Within SevenNet-0 (machine-learned potential), ordered In0.375Ga0.25Al0.375N (P3m1, no. 156) (-1.2% uniaxial strain along [11-20]) is found to have an energy relative to the unstrained cell of 1.198 meV/atom and a uniaxial stress, positive in tension of -2.497 GPa.
Within PET-MAD-S 1.6 (machine-learned potential), Si3C2Ge (Cm) (+0.75% biaxial strain in the (001) plane) is found to have an energy relative to the unstrained cell of 1.334 meV/atom and a mean in-plane stress, positive in tension of 2.065 GPa.
ReMoO6 (P4/mmm) (-1% uniaxial strain along [100]) was studied in MACE-MPA-0 (machine-learned potential), where its energy relative to the unstrained cell equals 2.346 meV/atom and its uniaxial stress, positive in tension equals -5.471 GPa.
Within SevenNet-l3i5 (machine-learned potential), C3Hf3N4Nb4 (Cm, no. 8) (+1% uniaxial strain along [010], other dimensions held) is found to have an energy relative to the unstrained cell of 1.500 meV/atom and a uniaxial stress, positive in tension of 4.103 GPa.
Within Stillinger-Weber (force field), ordered CdS0.5Te0.5 (P3m1, no. 156) (+3% biaxial strain in the (0001) plane) is found to have an energy relative to the unstrained cell of 15.35 meV/atom and a mean in-plane stress, positive in tension of 2.778 GPa.
Within PBEsol, low quartz (O2Si) (+0.75% biaxial strain in the (11-20) plane) is found to have an energy relative to the unstrained cell of 0.287 meV/atom and a mean in-plane stress, positive in tension of 0.720 GPa.
GeNiPtSi (P2_1, no. 4) (+3% biaxial strain in the (100) plane) was studied in PBE (remark: doubtful: it includes the strain energy of another functional's geometry), where its energy relative to the unstrained cell equals -0.958 meV/atom.
Within PBEsol, La2O7Ti2 pyrochlore (+1% uniaxial strain along [110]) is found to have an energy relative to the unstrained cell of 0.924 meV/atom and a uniaxial stress, positive in tension of 2.379 GPa.
Within MACE-MPA-0 (machine-learned potential), an ultrathin sheet of HfMoS4 (+1.5% biaxial strain in its plane) is found to have an energy relative to the unstrained cell of 5.609 meV/atom and a mean in-plane stress, positive in tension of 1.799 N/m.
Within PET-MAD-S 1.6 (machine-learned potential), O4SnTi (Pnc2, no. 30) (-1.6% uniaxial strain along [010]) is found to have an energy relative to the unstrained cell of 1.440 meV/atom and a uniaxial stress, positive in tension of -2.567 GPa.
Within PET-OMat-S+D3(BJ) (machine-learned potential), ordered H2Mg0.5Zn0.5O2 (C2/m, no. 12) (+1.5% uniaxial strain along [010]) is found to have an energy relative to the unstrained cell of 0.752 meV/atom and a uniaxial stress, positive in tension of 1.979 GPa.
Within PET-MAD-S 1.6 (machine-learned potential), NiSi2 (Fm-3m, no. 225) (+1.5% biaxial strain in the (001) plane) is found to have an energy relative to the unstrained cell of 4.634 meV/atom and a mean in-plane stress, positive in tension of 3.778 GPa.
ordered Ge0.5Si2.5N4 (R-3m, no. 166) (+2.4% biaxial strain in the (0001) plane, other dimensions held) was studied in SevenNet-0+D3(BJ) (machine-learned potential), where its energy relative to the unstrained cell equals 24.64 meV/atom and its mean in-plane stress, positive in tension equals 17.84 GPa.
Within MEAM (force field), Co3Pd (P-3m1, no. 164) (-3% uniaxial strain along [0001]) is found to have an energy relative to the unstrained cell of 9.962 meV/atom and a uniaxial stress, positive in tension of -8.713 GPa.
Within SCAN, C3Hf2Ti (P2/m, no. 10) (-3.6% biaxial strain in the (001) plane) (remark: doubtful: it includes the strain energy of another functional's geometry) is found to have an energy relative to the unstrained cell of 66.00 meV/atom.
ordered Mg0.75Zn0.25O (R-3m, no. 166) (+0.5% uniaxial strain along [0001]) was studied in SevenNet-0 (machine-learned potential), where its energy relative to the unstrained cell equals 0.190 meV/atom and its uniaxial stress, positive in tension equals 1.224 GPa.